Simulation summary

According to r2SCAN+rVV10, tetragonal KNaTl2Br8 [I-4] has a conduction-band effective mass of 0.47 m₀. According to r2SCAN+rVV10, orthorhombic K6H4S [Cmcm] has a conduction-band effective mass of 1.50 m₀. At the r2SCAN level, monoclinic AgMgP2O7 [C2] shows a conduction-band effective mass of 9.20 m₀. At the r2SCAN level, Tl3MgCd2F9 [P-3m1] shows a conduction-band effective mass of 0.57 m₀.